PET-OMAD-S+D3(BJ) (machine-learned potential) gives chalcopyrite magnesium silicon nitride a min. optical phonon freq. at Γ (imag. as negative) of 293.4 cm-1.